Calculated properties

| Formula | Symmetry | Theory | Result |
|---|---|---|---|
| Rb2SbBrCl4 | Cm | r2SCAN+rVV10 | computed band gap 3.39 eV |
| WTa2N2 | I4/mmm | r²SCAN | volume 11.8 Å³ per atom |